Calculated properties

Compound; Symmetry; Method; Rigidity modulus [GPa]; Young's modulus [GPa]
ZnSn5(PO4)6; R3; r²SCAN; 34; 84